CHF$_{2}$ on Rh(100) was studied in rev-vdW-DF2 (remark: this method missed its lab check), where its formation energy referenced to gas-phase HF, CH$_{4}$ and H$_{2}$ equals 1.69 eV. Within rev-vdW-DF2, atomic O adsorbed on Al-terminated D023-ZrAl3(110) (remark: this method missed its lab check) is found to have an energy of formation from H$_{2}$O(g) and H$_{2}$(g) of -1.87 eV. SiH$_{2}$CH$_{3}$ adsorbed on Si-terminated Mo$_{3}$Si(110) precovered with 8.9 Cl per nm² (slab cell with a surface area of 1.35 nm²) was studied in r2SCAN+rVV10//rev-vdW-DF2 (remark: the same calculation in rev-vdW-DF2 missed its lab check on clean surfaces; the layer rearranges into a higher form than its reference, and a lower one may exist), where its formation energy referenced to gas-phase CH$_{4}$, SiH$_{4}$ and H$_{2}$ equals 0.77 eV and its adsorption energy penalty vs. the clean surface (positive = weaker binding) equals 1.97 eV. CH3CHOH adsorbed on Ru(0001) precovered with 2.5 acac per nm² (1.59 nm² cell, acac: acetylacetonate) was studied in rev-vdW-DF2 (remark: this method missed its lab check on clean surfaces), where its formation energy referenced to gas-phase CH$_{4}$, H$_{2}$O and H$_{2}$ equals 1.48 eV.